Computed values

| Compound | Space group | System | Method | Remark | Result |
|---|---|---|---|---|---|
| ordered Ta0.5Nb0.5Co3 | P4/mmm | Cu_Co (next to 8 Co and 4 Ta), x_Cu = 16.7% | DFT-LDA | doubtful: the average over energy may be far from the value at the Fermi level itself, and can even change the other way | density of states within about 0.4 eV of the Fermi energy 0.801 states/eV per atom |
| K2S2Se | Cmc21 | - | PBE+D4 | doubtful: it includes the strain energy of another functional's geometry | excess enthalpy over a mechanical mixture of Cmc21 K2S3 and Cmc21 K2Se3 -4.785 meV atom⁻¹ |